DFT results

r2SCAN meta-GGA predicts that a single N-for-O substitution in a low-density model of amorphous InGaZnO₄ at 4.75 g/cm³ (O site originally coordinated by three Zn (1.95, 2.00, 2.05 Å) and one In (2.06 Å), EF at the CBM, referenced to ½N₂ and ½O₂) (remark: a learned potential made the glass; not checked against measurements, and a related check on crystals missed; a single hole may be bound too weakly; one site in one model) has an E_form, charge state 0 of 4.73 eV.

RPBE gives Si-for-Ni substitution at the (011) twin boundary of MnP-structure NiSi (1.51 at/nm² of solute) (remark: not checked against measurements) a segregation energy from the same sort of site in bulk NiSi (negative if bound) at the most stable site of -0.31 eV.

PBE0-D3(BJ)//ωB97X-D3(BJ) predicts that the gas-phase ion-pair formation e⁻ + SiMeCl → SiMe⁺ + Cl⁻ + e⁻ (remark: not checked against measurements) has a reaction threshold energy from thermochemistry at 0 K of 8.07 eV.

r2SCAN molecular dynamics gives one impact of a neutral 15 eV He atom on adsorbate-free W(100) (normally incident, aimed 0.42 Å from a top-layer W atom and 1.76 Å from one 1.5 Å deep, substrate temperature 0 K, depths relative to the highest substrate atom, negative above it) (remark: one trajectory, not a mean) a substrate kinetic energy Ek at 72.6 fs of 0.26 eV.

HSE06 hybrid DFT predicts that silicon-site magnesium neighboring nitrogen-site oxygen in β-Si₃N₄ (P6₃/m) (charge +1, spin 1, on the N site with 3 Si at a mean 1.74 Å, about C1 symmetry, nucleus: Si with 4 N at 1.72 to 1.74 Å, 4.11 Å from the atom with the most spin, mean of 2 alike) (remark: the isotropic part lacks core polarization) has a ²⁹Si isotropic hf coupling (Axx + Ayy + Azz)/3 of 13.7 MHz and a ²⁹Si dipolar hyperfine coupling T (A∥ = a_iso + 2T) of 0.12 MHz.

TASK gives Au (Fm-3m) (remark: not checked against measurements) a SF, summed over both spins of 36.0 Å⁻², an average carrier speed at the Fermi level of 15.5 ×10⁵ m/s and a density of states at the Fermi level of 0.253 states/(eV atom).

transition-state theory on r2SCAN+rVV10 predicts that the reaction [C4H9O3P]H* + Hf(NMe2)4 → [C4H9O3P]Hf(NMe2)3* + HNMe2 (Hf(NMe2)4 = tetrakis(dimethylamido)hafnium) at a full inhibitor layer of butylphosphonic acid (bound by BuPO3H2 + OH* → PC4H10O3* + H2O; 5.6 per nm²), less one molecule per cell, on Cu₂O(100) with 5.6 bridging OH per 100 Å² (model for the native oxide on copper) (1.43 nm² surface unit cell, gas-phase pressure of 10 Pa) (remark: not checked against measurements; a higher saddle may lie on the way; a surface atom is drawn up, over an unknown barrier; from a constrained structure, not a true saddle; includes a rearrangement of the surface; the reference layer relaxed to a lower form; the top may be a constrained point on the way into the layer; with estimated vibrations) has an Arrhenius Ea of the reaction from the adsorbed state at 250 °C of 2.46 eV, a log10 A (s⁻¹), reaction from the adsorbed state, 250 °C of 9.9, a log10 of the rate constant from the adsorbed state in s⁻¹ at 250 °C of -13.8 and a log10 of the reaction probability at 250 °C of -27.0.

r2SCAN meta-GGA gives Si-for-Al substitution at the CSL interface of RuAl(110) and WC-type TaN(0001) (Ta-terminated) (substituting at the most open Al lattice site, areal density one solute per 1.51 nm², 6:10 cell matching, rotation angle 24.7°, TaN in-plane strains of 1.6% and -0.5%) (remark: not checked against measurements; an idealized interface, with no sites tried inside the TaN) a solute binding energy relative to a substitutional site in bulk RuAl, negative if bound of 0.24 eV.

transition-state theory on rev-vdW-DF2//r2SCAN+rVV10 predicts that the reaction SiH2I2 → SiH2I* + I* (opening one of the surface's Si-Si bonds) on Si(100)-(2×1):H with one H per dimer atom (1.18 nm² surface unit cell, gas-phase pressure of 10 Pa) (remark: this method missed its lab check on sticking probabilities; with estimated vibrations) has a log10 of the net rate per site in s⁻¹ at 150 °C, ignoring competing reactions of -16.8, a log10 of the net rate per site in s⁻¹ at 250 °C, ignoring competing reactions of -13.6, a log10 of the net rate per site in s⁻¹ at 350 °C, ignoring competing reactions of -11.4 and a log10 of the net rate per site in s⁻¹ at 450 °C, ignoring competing reactions of -10.9.

ωB97X-D3(BJ) gives gaseous TaFCl2⁺ (doublet, cation of: dichlorofluorotantalum) a Ta-F internuclear distance of 1.815 angstrom, a tantalum–chlorine distance (centre to ligand) of 2.200 angstrom, a θ(Cl–Ta–Cl) of 119 degrees and a Cl–Ta–F valence angle of 121 degrees.

rev-vdW-DF2 gives oxygen interstitial in the subsurface region of CoSi₂(111) (Si-terminated) (5 O* per cell, areal density 10.1 nm⁻², weakest-binding one moved to its minimum-energy site 2.58–5.16 Å under the surface, other O* staying adsorbed) (remark: the layer reconstructs the surface, and other reconstructions may be lower; metastable, as a structure with a displaced host atom lies lower) a largest atomic displacement in the host lattice caused by all the cell's oxygen atoms together of 2.29 angstrom and a host-lattice strain energy per cell due to all O atoms of 4.95 eV.

r2SCAN meta-GGA predicts that a Ga atom (bonded to 4 O; 3.65 Å from the defect) at an O vacancy (charge +2; the missing O was bonded to 1 In, 2 Ga and 1 Zn; nearest metals Ga at 2.4 Å, Zn at 2.5 Å, In at 2.5 Å, Ga at 2.8 Å and Ga at 3.6 Å) in amorphous In-Ga-Zn-O (In:Ga:Zn = 1:2:1) (remark: not checked against measurements; a learned potential made the glass; without the cell's charged background, about 0.2 eV higher per unit of positive charge; with the core hole its sign may differ) has an initial-state contribution to the Ga 1s binding energy shift from the average over Ga atoms in the defect-free film of -0.15 eV and an initial-state chemical shift of the Ga 1s XPS binding energy from the same atom's defect-free value of 0.15 eV.

r2SCAN meta-GGA predicts that Cl interstitial in amorphous In-Ga-O (In:Ga = 1:1) (charge -1, as a chloride ion, with Cl bonded to Ga at 2.24 Å, In at 2.49 Å) (remark: a learned potential made the glass) has a highest harmonic LVM wavenumber of the defect in a rigid host of 335 1/cm and an atoms-in-molecules (AIM) charge on that chlorine atom of -0.61 e.

r2SCAN meta-GGA gives interstitial C in PtSi (Pnma) (remark: not checked against measurements; the crystal distorts easily, so it may depend on the cell; a host atom left its site as it relaxed; may depend on the cell's size) a defect formation energy relative to the lowest-energy C site at the Pt-rich limit where a native defect becomes spontaneous of 1.48 eV, a defect formation energy relative to the lowest-energy C site at the Si-rich limit where a native defect becomes spontaneous of 2.04 eV and a relative formation energy of C (most stable site = 0) at chemical potentials midway between the two limits of 1.76 eV.

ωB97M-V//ωB97X-D3(BJ) predicts that the gas-phase electron-impact dissociative ionization GeCl₂I₂ + e⁻ → I⁺ + GeCl₂I + 2e⁻ (remark: not checked against measurements) has a reaction threshold energy from thermochemistry at 0 K of 12.65 eV.

RPBE//rev-vdW-DF2 predicts that CH₂(ads) → CH(ads) + H(ads) on the Ir(111) surface (remark: the saddle is mainly another motion than the bond's breaking) has an activation energy from the adsorbed reactant of 0.10 eV.